{"compound": "Sr₃Pd₂Cu₄As₆", "space_group": "I4̄m2", "method": "r2SCAN meta-GGA", "magnetic moment per atom [μB per atom]": 0.0}
{"compound": "WMoTe2Se2", "space_group": "P-6m2", "system": "(0001) surface", "method": "r2SCAN+rVV10", "specific surface energy [J/m²]": 0.2}